r2SCAN+SOC run on changoite (Na₂Zn(SO₄)₂·4H₂O) finished: r2SCAN band gap with spin-orbit coupling = 5.63 eV
r2SCAN+SOC run on Bi₂CuAlS₅ (Cmc2₁) finished: r2SCAN band gap with spin-orbit coupling = 0.49 eV
r2SCAN+SOC run on Ca2InF7 (P21/c) finished: r2SCAN band gap with spin-orbit coupling = 6.14 eV
r2SCAN+SOC run on tungsten bronze barium sodium niobate (P4bm) finished: r2SCAN band gap with spin-orbit coupling = 3.03 eV; vs measured: NaBa2Nb5O15 (Cmm2): band gap 3.47 eV (single crystal, indirect, undoped polydomain crystal, grown from Na-poor composition, optical absorption)
r2SCAN+SOC run on CsAu(NH₃) (C2/c) finished: r2SCAN band gap with spin-orbit coupling = 1.06 eV
r2SCAN+SOC run on CaTa2O6 (Pm-3) finished: r2SCAN band gap with spin-orbit coupling = 2.86 eV; vs measured: CaTa2O6 (phase not stated): band gap 4.0 eV
r2SCAN+SOC run on CsNa₂Ca₂F₇ (I4/mmm) finished: r2SCAN band gap with spin-orbit coupling = 7.46 eV
r2SCAN+SOC run on Sr5Bi3H (I4/mcm) finished: r2SCAN band gap with spin-orbit coupling = 0.35 eV
r2SCAN+SOC run on K₂SrHfH₈ (I-4) finished: r2SCAN band gap with spin-orbit coupling = 2.59 eV
r2SCAN+SOC run on Cs₂PbCl₄ (I4/mmm) finished: r2SCAN band gap with spin-orbit coupling = 1.99 eV
r2SCAN+SOC run on MgZn₂F₆ (P4₂/mnm) finished: r2SCAN band gap with spin-orbit coupling = 5.17 eV
r2SCAN+SOC run on BaHgBe₂F₈ (C2/m) finished: r2SCAN band gap with spin-orbit coupling = 4.07 eV
r2SCAN+SOC run on GaTa2F11 (Ibam) finished: r2SCAN band gap with spin-orbit coupling = 3.64 eV
r2SCAN+SOC run on LiSn2BrCl4 (C2/m) finished: r2SCAN band gap with spin-orbit coupling = 2.88 eV
r2SCAN+SOC run on Li₄CeO₄ (Cmcm) finished: r2SCAN band gap with spin-orbit coupling = 2.03 eV
r2SCAN+SOC run on PbScO(AsO₄) (C2/c) finished: r2SCAN band gap with spin-orbit coupling = 3.56 eV